First-principles data

Formula, Space group, System, Method, Result
TiWO4(010), Cmmm, 10.3 Å film, PET-OMAD-S (machine-learned potential), specific surface energy 1.0 J m-2
Hf2ZrS6, C2/m, "sheet, 1 layer", PBE+D3(BJ), energy of cleavage 0.4 J m-2